With DFT (r2SCAN), we obtain for AlMn2B2 MAB phase (No. 65) a distance from boron to the furthest atom in its first coordination sphere of 1.741 Å.

With DFT-PBEsol, we obtain for MnB4 (No. 71) ((100)-plane biaxial strain: -2.4%) a distance from boron to the furthest atom in its first coordination sphere of 2.153 Å and an out-of-plane strain ε_⊥ for the (100) orientation of 1.142 %.